crystal  symmetry  measured  method  theoretical band gap [eV]
trigonal GeSb$_{4}$Te$_{7}$  -  GeSb4Te7 (amorphous): optical gap 0.5 eV (film, optical transmission)  HSE06  0.38
SrGeSe2  P21/c  -  DD-r²SCANH with spin-orbit coupling  2.31